{"formula": "InGa4Sb5", "sg": "Imm2", "xc": "r2SCANh", "median ħω of optical transitions [eV]": 3.661}
{"formula": "Na5AgAs2S8", "sg": "Pm", "xc": "M08-HX", "median ħω of optical transitions [eV]": 10.28}
{"formula": "SnSeTe", "sg": "C2, monoclinic", "xc": "DFT (PBEsol)", "median ħω of optical transitions [eV]": 1.589}
{"formula": "KNa3H4S4", "sg": "P1", "xc": "GW (G0W0 from HSE06)", "median ħω of optical transitions [eV]": 10.62}
{"formula": "SrHfO3", "sg": "P4/mbm, tetragonal", "xc": "HSE06+BSE", "median ħω of optical transitions [eV]": 7.790}
{"formula": "CsSr2BiO5", "sg": "Immm, orthorhombic", "xc": "DFT (r2SCAN)", "median ħω of optical transitions [eV]": 8.056}
{"formula": "In2Ga3BAs6", "sg": "Pm, monoclinic", "xc": "PBEsol0", "median ħω of optical transitions [eV]": 5.180}
{"formula": "GaAl2N3", "sg": "Cc, monoclinic", "xc": "hybrid DFT (HSE06)", "median ħω of optical transitions [eV]": 9.776}
{"formula": "ordered LiCl0.75Br0.25", "sg": "Pm-3m, cubic", "xc": "DFT (r2SCAN)", "median ħω of optical transitions [eV]": 10.57}
{"formula": "BeS", "sg": "P42/mnm, tetragonal", "xc": "MVS", "median ħω of optical transitions [eV]": 8.366}
{"formula": "Ba3As2S8", "sg": "P-3m1, trigonal", "xc": "DFT (r2SCAN)", "median ħω of optical transitions [eV]": 6.507}
{"formula": "ordered Ga0.25Al0.75P", "sg": "Pmm2, orthorhombic", "case": "-0.75% biaxial strain in the (100) plane ({110} of the parent cubic lattice)", "xc": "PBEsol+D3(BJ)", "median ħω of optical transitions [eV]": 4.599}